First-principles data

Zr4PdGa (I422) by r2SCAN → volume 20.2 Å³ per atom
pyrite-type MgSe₂ (Pa-3) by r2SCAN → volume 22.6 Å³ per atom
Lu₃AlO₆ (R-3) by r2SCAN → volume 12.4 Å³ per atom
Eu₇Er₈TaTe₁₆ (R-3m) by r2SCAN+rVV10 → volume 29.8 Å³ per atom
Sc₄InN₃ (P6₃/mmc) by HSE06 → volume 14.1 Å³ per atom
HeBa₃In₂O₆ (I4/mmm) by r2SCAN+rVV10 → volume 16.0 Å³ per atom
ZnSnBiAs (Cc) by r2SCAN+rVV10 → volume 29.1 Å³ per atom
Gd2Cu2Tl (P4/mbm) by r2SCAN → volume 21.8 Å³ per atom
Mn₅Ga (Cmmm) by r2SCAN → volume 14.6 Å³ per atom
In2SnTe (Cmcm) by r2SCAN+rVV10 → volume 28.8 Å³ per atom
Mg2InSbN4 (Pmn21) by r2SCAN → volume 13.9 Å³ per atom
V₅C₂ (P-1) by OFR2 → volume 11.2 Å³ per atom